1. SiI2(CH3)2* dissociation into SiI2CH3* and CH3* on Mo(110): harmonic transition-state theory on optB88-vdW//rev-vdW-DF2 (remark: the same calculation in rev-vdW-DF2 missed its lab check on barriers; the path may rise further; it probably has a faster way to split; only an estimate, as no saddle converged; further bonds break past the saddle) log10(kf/s⁻¹) at 200 °C 8.5, log10(kf/s⁻¹) at 300 °C 9.1, log10(kf/s⁻¹) at 400 °C 9.5, log₁₀(k_−1/s⁻¹), reverse step, per site with θ = 1 for each reacting adsorbate, T = 300 °C 5.8, log10 of the reactive sticking coefficient at 300 °C 0.0
2. reaction CH2C* + O* → CHC* + OH* on the Rh(211) surface: harmonic transition-state theory on optB88-vdW//rev-vdW-DF2 (remark: the same calculation in rev-vdW-DF2 missed its lab check on barriers) log10 of the forward rate constant in s⁻¹ at 200 °C, per site at unit coverages 1.2, log10 of the forward rate constant in s⁻¹ at 300 °C, per site at unit coverages 3.2, log10 of the forward rate constant in s⁻¹ at 400 °C, per site at unit coverages 4.6, log₁₀(k_−1/s⁻¹), reverse step, per site with θ = 1 for each reacting adsorbate, T = 300 °C -1.7
3. the reaction CHC* → C2* + H* on Ir(111): harmonic transition-state theory on r2SCAN+rVV10//rev-vdW-DF2 (remark: the same calculation in rev-vdW-DF2 missed its lab check on barriers) log10(kf/s⁻¹) at 200 °C -0.7, log10(kf/s⁻¹) at 300 °C 1.8, log10(kf/s⁻¹) at 400 °C 3.5, log₁₀(k_−1/s⁻¹), reverse step, per site with θ = 1 for each reacting adsorbate, T = 300 °C 6.3
4. elementary step CH3C(CH3)NCCH3* + * → CH3C(CH2)NCCH3* + H* on CoSi2(111) with Si termination: harmonic transition-state theory on optB88-vdW//rev-vdW-DF2 (remark: the same calculation in rev-vdW-DF2 missed its lab check on barriers) log10(kf/s⁻¹) at 200 °C 4.6, log10(kf/s⁻¹) at 300 °C 6.0, log10(kf/s⁻¹) at 400 °C 7.0, log₁₀(k_−1/s⁻¹), reverse step, per site with θ = 1 for each reacting adsorbate, T = 300 °C 6.0
5. reaction Ti(CH3CH(CH3)O)2N* → Ti(CH3CH(CH3)O)2* + N* on N/Ti-terminated TiN(100): harmonic transition-state theory on r2SCAN+rVV10//rev-vdW-DF2 (remark: the same calculation in rev-vdW-DF2 missed its lab check on barriers) log10(kf/s⁻¹) at 200 °C -17.9, log10(kf/s⁻¹) at 300 °C -12.5, log10(kf/s⁻¹) at 400 °C -8.7, log₁₀(k_−1/s⁻¹), reverse step, per site with θ = 1 for each reacting adsorbate, T = 300 °C 11.2
6. the reaction Al(CH3CH(CH2)CH3)2* + TaBr5* → Al(CH3CH(CH2)CH3)2Br* + TaBr4* on Al-terminated Al3Ta(110): harmonic transition-state theory on r2SCAN+rVV10//rev-vdW-DF2 (remark: the same calculation in rev-vdW-DF2 missed its lab check on barriers; a lower minimum lies just before the saddle) log10 of the forward rate constant in s⁻¹ at 200 °C, per site at unit coverages 11.2, log10 of the forward rate constant in s⁻¹ at 300 °C, per site at unit coverages 11.3, log10 of the forward rate constant in s⁻¹ at 400 °C, per site at unit coverages 11.4
7. direct dissociation of CN* to adsorbed C and adsorbed N over Ru(10-15): harmonic transition-state theory on RPBE//rev-vdW-DF2 log10(kf/s⁻¹) at 200 °C -1.7, log10(kf/s⁻¹) at 300 °C 0.9, log10(kf/s⁻¹) at 400 °C 2.7, log₁₀(k_−1/s⁻¹), reverse step, per site with θ = 1 for each reacting adsorbate, T = 300 °C 0.7
8. the reaction Mo((CH3)3CNH)(NH)* → Mo((CH3)3CNH2)N* on Mo/N-terminated β-Mo2N(001): harmonic transition-state theory on RPBE//rev-vdW-DF2 log10(kf/s⁻¹) at 200 °C -3.3, log10(kf/s⁻¹) at 300 °C -0.3, log10(kf/s⁻¹) at 400 °C 1.9, log10 kr (s⁻¹) for the reverse reaction at 300 °C 2.6
9. the reaction CH3N(CH2)CH3* → N(CH3)2* + CH2* on Al-terminated θ-CuAl2(001): harmonic transition-state theory on r2SCAN+rVV10//rev-vdW-DF2 (remark: the same calculation in rev-vdW-DF2 missed its lab check on barriers) log10(kf/s⁻¹) at 200 °C 4.4, log10(kf/s⁻¹) at 300 °C 6.1, log10(kf/s⁻¹) at 400 °C 7.3, log₁₀(k_−1/s⁻¹), reverse step, per site with θ = 1 for each reacting adsorbate, T = 300 °C -6.4
10. reaction C2* → 2 C* on Si-terminated HfSi(210) (axes b < c < a): harmonic transition-state theory on rev-vdW-DF2 (remark: this method missed its lab check on barriers; the saddle has no imaginary mode on a rigid slab; the surface itself rearranges) log10(kf/s⁻¹) at 200 °C -3.8, log10(kf/s⁻¹) at 300 °C -0.7, log10(kf/s⁻¹) at 400 °C 1.4
11. the reaction Ir(CH2CHCH2)(CO)3* + H* → Ir(CO)3* + CH3CHCH2* on Si-terminated IrSi(011) (axes b < a < c): harmonic transition-state theory on r2SCAN+rVV10//rev-vdW-DF2 (remark: the same calculation in rev-vdW-DF2 missed its lab check on barriers; a much lower path may exist; DFT didn't follow the whole path) log10 of the forward rate constant in s⁻¹ at 200 °C, per site at unit coverages -7.8, log10 of the forward rate constant in s⁻¹ at 300 °C, per site at unit coverages -4.1, log10 of the forward rate constant in s⁻¹ at 400 °C, per site at unit coverages -1.6, log₁₀(k_−1/s⁻¹), reverse step, per site with θ = 1 for each reacting adsorbate, T = 300 °C -11.2
12. the reaction SiHBr2* → SiHBr* + Br* on Si/Ti-terminated C54-TiSi2(131) (axes a < b < c): harmonic transition-state theory on optB88-vdW//rev-vdW-DF2 (remark: the same calculation in rev-vdW-DF2 missed its lab check on barriers) log10(kf/s⁻¹) at 200 °C 12.5, log10(kf/s⁻¹) at 300 °C 12.5, log10(kf/s⁻¹) at 400 °C 12.5, log₁₀(k_−1/s⁻¹), reverse step, per site with θ = 1 for each reacting adsorbate, T = 300 °C 5.7
13. reaction H2* → 2 H* on Al/Ni-terminated NiAl(110) precovered with 7.5 Cl per nm², supercell area of 0.94 nm²: harmonic transition-state theory on RPBE//rev-vdW-DF2 log10(kf/s⁻¹) at 200 °C 12.8, log10(kf/s⁻¹) at 300 °C 12.9, log10(kf/s⁻¹) at 400 °C 12.9, log₁₀(k_−1/s⁻¹), reverse step, per site with θ = 1 for each reacting adsorbate, T = 300 °C 7.5, base-10 logarithm of the reaction probability per incident gas molecule at 300 °C, if not blocked by the layer -3.1
14. elementary step WO2Cl* + * → WO2* + Cl* on W(110): harmonic transition-state theory on optB88-vdW//rev-vdW-DF2 (remark: the same calculation in rev-vdW-DF2 missed its lab check on barriers) log10(kf/s⁻¹) at 200 °C 7.8, log10(kf/s⁻¹) at 300 °C 8.6, log10(kf/s⁻¹) at 400 °C 9.2, log₁₀(k_−1/s⁻¹), reverse step, per site with θ = 1 for each reacting adsorbate, T = 300 °C 4.8
15. splitting of CH2CH* into CH2* + CH* on the mixed aluminum/cobalt-terminated CoAl(110) surface: harmonic transition-state theory on RPBE//rev-vdW-DF2 log10(kf/s⁻¹) at 200 °C 0.0, log10(kf/s⁻¹) at 300 °C 2.3, log10(kf/s⁻¹) at 400 °C 4.0, log₁₀(k_−1/s⁻¹), reverse step, per site with θ = 1 for each reacting adsorbate, T = 300 °C 2.8
16. Al–Cl scission in adsorbed Al(N(CH3)2)3Cl yielding surface-bound Al(N(CH3)2)3 and Cl fragments on Al-terminated γ-TiAl(110): harmonic transition-state theory on rev-vdW-DF2 (remark: this method missed its lab check on barriers) log10(kf/s⁻¹) at 200 °C 4.0, log10(kf/s⁻¹) at 300 °C 5.7, log10(kf/s⁻¹) at 400 °C 6.9, log₁₀(k_−1/s⁻¹), reverse step, per site with θ = 1 for each reacting adsorbate, T = 300 °C 5.0